Task: estimate the ωB97M-V without VV10//ωB97X-D3(BJ) result for gaseous HCN (name: hydrogen cyanide).
Answer: molecular dipole moment 3.06 D and electronic contribution to the mean static polarizability 2.55 Å³